DFT results

| Compound | Symmetry | System | Method | Remark | Result |
|---|---|---|---|---|---|
| a free-standing (011) film of 8 cation layers cut from polar orthorhombic (Pca21) HfO2 | - | polar axis c, with 3 HCl taken up on each face per 37 Å² cell | r2SCAN+rVV10 | not checked against measurements; it may have no barrier to the lower form; only metastable | average bond length d_avg in cation layer 7 counted from the face on the positive side of the polarization 2.159 angstrom; average bond length d_avg in cation layer 8 counted from the face on the positive side of the polarization 2.200 angstrom |
| amorphous InGaZnO4 (cooled at 270 K/ps) | - | In atom (with a share of the trapped electrons; neighbours O at 2.14, 2.24, 2.25 and 2.48 Å; nearest metal In at 2.86 Å; 1.78 Å from the defect) at an O vacancy holding one H (charge -1; as H on metal; the missing O was bonded to 2 In and 1 Ga; nearest metals In at 1.8 Å, Ga at 2.1 Å, In at 2.4 Å, In at 3.5 Å and Ga at 3.5 Å) | r2SCAN | not checked against measurements; a learned potential made the glass; it may ionize in a larger cell; metals trap two of the electrons, and in HSE06 such forms are almost never as stable as charge +1; without the cell's charged background, about 0.2 eV higher per unit of positive charge; with the core hole its sign may differ | In 1s binding energy shift in the initial-state approximation, relative to the In mean in the pristine film 0.05 eV; initial-state indium 1s core-electron binding energy minus that of the same atom without the defect 0.03 eV |
| CoCl2 bulk | R-3m | etch reaction CoCl2(s) + THF(g) → CoCl2(THF)(g) | RPBE//r2SCAN+rVV10 | only r2SCAN+rVV10 has a lab check's verdict | overall reaction energy per atom removed 0.23 eV |
| gaseous ReOF5⁻ | - | doublet, anion of: pentafluorooxorhenium | ωB97X-D3(BJ) | - | Re–O interatomic distance 1.673 angstrom; min. Re-F distance (centre to ligand) 1.903 angstrom; longest Re(center)–F(ligand) distance 1.923 angstrom; smallest F–Re–F bond angle 85 degrees; maximum F–Re–F valence angle 170 degrees; smallest angle between Re–F and Re–O bonds at the same Re atom 95 degrees |
| RuCp2 adsorbed on fluorinated bixbyite Y2O3(111), with 3.1 bridging F per nm² | - | coverage 0.52 per nm², intact | rev-vdW-DF2//r2SCAN+rVV10 | not checked against measurements | adsorption energy (negative if bound) -0.99 eV |
| Ga2O3 (amorphous) | - | O atom (bonded to 3 Ga; 2.43 Å from the defect) at an O vacancy holding two H (charge +2; as one H on metal and a hydroxyl; the missing O was bonded to 4 Ga; nearest metals Ga at 1.8 Å, Ga at 2.1 Å, Ga at 2.2 Å, Ga at 2.4 Å and Ga at 3.3 Å) | LAK on r2SCAN geometries | such values missed their lab check; a learned potential made the glass | ¹⁷O quadrupole coupling constant (C_Q) 4.07 MHz |
| cubic diamond (carbon) | - | F_i defect, zero net charge, N↑ − N↓ = 1 | PBEsol (partly with r2SCAN force constants) + T-matrix | not checked against measurements; leaves out scattering by the defect's spin or reorientation; from a small supercell, whose images affect the defect strongly; rough, as an atom is too loosely held to be harmonic | phonon frequency at the scattering resonance 2.7 THz |
| hybrid organosilica glass (SiCOH) with CH2 substituted for one in four bridging oxygens (simulation cell Si32C16O48H32) | - | reaction Si-C + HF → Si-F + H-C of one molecule with one Si-C bond, pre-reaction complex at one 1.85 Å Si–C bond chosen for a low-energy transition state, attacked Si bonded to 2 O and 2 C, leaving C bonded to 2 H and 2 Si at 107°, 108° and 120° to that bond | r2SCAN+rVV10 | the glass is a bond-switching model | net Bader charge of the silicon atom under attack 3.04 e; atoms-in-molecules (AIM) net charge of the leaving carbon -1.45 e; QTAIM charge of the molecule's F atom -0.79 e; Bader charge on the transferred H atom 0.75 e |